| compound | theory | remark | thermochemical threshold energy at 0 K [eV] |
|---|---|---|---|
| gas-phase DEA reaction SrI$_2$ + e⁻ → SrI⁻ + I | r2SCAN-D4//ωB97X-D3(BJ) | not checked against measurements | 2.59 |